Calculated properties

solid Al(C17H30N3)(Me)2 (C17H30N3 has SMILES C1CCC(N=C([N-]C2CCCCC2)N2CCCC2)CC1), molecular crystal, space group Pbcn, 4 formula units per primitive cell by rev-vdW-DF2 => mean Al–N bond distance 1.945 angstrom, mean Al–C bond distance 1.987 angstrom, smallest intermolecular H–H separation 1.96 angstrom, closest approach of nitrogen and hydrogen atoms in different molecules 2.70 angstrom, closest approach of carbon and hydrogen atoms in different molecules 2.84 angstrom, closest approach of aluminum and carbon atoms in different molecules 4.27 angstrom